With r2SCAN+D4, we obtain for Mg2CdZn3Te6 (space group P3m1, No. 156) ((0001) biaxial strain, ε = +2.4%) an energy relative to the unstrained cell of 8.923 meV/atom and a mean in-plane stress, positive in tension of 1.868 GPa. Calculations on M'-YTaO4 (space group P2/c, No. 13) ((010) biaxial strain, ε = -1.5%) with GGA-PBEsol yield an energy relative to the unstrained cell of 6.147 meV/atom and a mean in-plane stress, positive in tension of -5.531 GPa. Calculations on InGaTe2 (space group I4/mcm) (-1.5% uniaxial strain along [100], other dimensions held) with Hartree-Fock+SOC yield an energy relative to the unstrained cell of 0.619 meV/atom and a uniaxial stress, positive in tension of -0.356 GPa. With r²SCAN, we obtain for ScGaAl2N4 (space group P3m1) (+1% uniaxial strain along [0001], other dimensions held) an energy relative to the unstrained cell of 1.163 meV/atom and a uniaxial stress, positive in tension of 3.204 GPa.